{"formula": "otherwise clean Si(001)-(2×1) with one C substituent in the nearest equivalent top site unbonded to the site", "case": "reaction GeH3* → GeH2* + H* (decomposition of an adsorbed fragment; the group's H moves to a surface Si atom that is three or more bonds from its site, and its Ge atom bonds to a surface Si atom that is bonded to its site) at the two atoms of one dimer (Si-GeH3 and Si-H), 2.36 nm² supercell", "xc": "transition-state theory on RPBE//r2SCAN+rVV10", "remark": "r2SCAN+rVV10 missed its lab check on barriers; a bare dimer is flat rather than buckled in some state; a higher saddle may lie on the way; a spin crossing wasn't calculated; a structure isn't fully relaxed", "log10 of the rate constant of crossing the barrier in s⁻¹ (400 °C)": 5.0, "log10 of the rate constant of crossing the barrier in s⁻¹ (600 °C)": 6.7, "log10 of the rate constant of crossing the barrier in s⁻¹ (800 °C)": 7.7, "log10 of the rate constant of crossing the barrier in s⁻¹ (1000 °C)": 8.4}
{"formula": "silanol-terminated SiO₂(101) in the α-cristobalite structure, α_OH = 4.9 OH/nm² (single silanols only)", "case": "reaction O-H* + SiMe3(NEt2) → O-SiMe2(NEt2)* + CH4 (first ligand exchange), 1.63 nm² supercell", "xc": "transition-state theory on ωB97M-V//r2SCAN+rVV10 with a CCSD(T) cluster correction", "remark": "r2SCAN+rVV10 missed its lab check on barriers", "log10 of the rate constant of crossing the barrier in s⁻¹ (from the adsorbed state, 100 °C)": -14.4, "log10 of the rate constant of crossing the barrier in s⁻¹ (from the adsorbed state, 200 °C)": -8.6, "log10 of the rate constant of crossing the barrier in s⁻¹ (from the adsorbed state, 300 °C)": -4.8, "log10 of the rate constant of crossing the barrier in s⁻¹ (from the adsorbed state, 400 °C)": -2.1}